Simulation summary

compound & case & functional & remark & isotropic ¹⁷O hyperfine constant A_iso [MHz] & uniaxial hyperfine constant b of the oxygen-17 nucleus (A∥ = a + 2b) [MHz] & ¹⁷O C_Q [MHz] & Voronoi atomic spin population ρ [electrons] \\
\hline
monoclinic HfO2 & Sn dopant on a Hf site next to a native O interstitial, charge -1, spin 1/2, about C1 symmetry, nucleus: O with 3 Hf at 2.04 to 2.14 Å, 2.5 Å from the atom with the most spin & DD-PBE0 on HSE06 geometries & this charge is never the stable one & -8.53 & -6.35 & 1.01 & 0.035 \\